Zn₇SSe₆ [No. 44] / PBE+D3(BJ) / electron band mass 0.11 m₀